With r2SCAN, we obtain for N vacancy close to the Si(001)/Si₂N₂O interface (1.4 Å into the amorphous Si2N2O from interface 1, total charge +1, reaction: among the atoms of the N vacancy + H2, a step that breaks N-Si, Si-Si and H-H and forms Si-H and Si-H) (remark: one path at one site in one model; a more direct path may be much lower; only H's modes are counted; not checked against measurements) a zero-point correction to the forward barrier (with hydrogen) of -0.033 eV, a zero-point correction to the forward barrier (with deuterium) of -0.023 eV, a zero-point correction to the reverse barrier (with hydrogen) of -0.087 eV, a zero-point correction to the reverse barrier (with deuterium) of -0.062 eV, a zero-point correction to the reaction energy (with hydrogen) of 0.055 eV and a zero-point correction to the reaction energy (with deuterium) of 0.039 eV.